crystal, symmetry, case, theory, remark, result
Sb2STe2, No. 160, "2D form, 2 layers", PBE+D3(BJ), -, computed Eg (direct) 0.354 eV
CsCl-type LiAg(110) slab, -, 6.7 Å film, DFT-PBE, -, electronic density of states near the Fermi level (within about 0.2 eV) 0.301 states/eV per atom
Si2CGe, No. 156, -, DFT (LDA), -, electronic density of states near the Fermi level (within about 0.4 eV) 0.234 states/eV per atom
HfZr3O8, No. 38, "neutral point defect Vac_Zr (site 2 of 2), 24-atom cell, from the pure elements", DFT-PBEsol, -, E_f 16.49 eV
orthorhombic GeS, No. 62, "2D form, 4 layers", DFT-r2SCAN, doubtful, directionally averaged hole effective mass (harmonic mean) 1.986 mₑ
2H-WSSe, No. 186, "2D form, 2 layers", PBE+D3(BJ), doubtful, electron affinity χ 3.29 eV
AgAl, R-3m, "(11-20) surface, 7.3 Å film", DFT-PBEsol, -, work function 4.43 eV
Mn2SeTe, P4mm, "sheet, 1 layer", rev-vdW-DF2, -, magnetic moment per atom 0.69 μB per atom
In2SbBi, -, "point defect Si_Bi (site 2 of 3) in a sheet, 1 in 6", DFT-PBEsol, doubtful, work function 4.73 eV
MgZnF4, Cmmm, -, mBJ, -, computed largest Eg near the Fermi energy 7.947 eV; computed gap between the highest occupied and lowest unoccupied levels 7.947 eV
W3VS8, No. 187, "point defect Bi_W (site 2 of 2), 11.1% Bi", PBE+D3(BJ), -, unit-cell parameter a 3.216 Å; unit cell dimension c 23.83 Å; mean dopant-site bond length (CN = 6) 2.687 Å; lattice volume change on a per-atom basis 3.587 %
SiO2, C2, "neutral O vacancy (site 1 of 5), 24-atom cell, O-rich", rSCAN, doubtful: it includes the strain energy of another functional's geometry, E_f 6.08 eV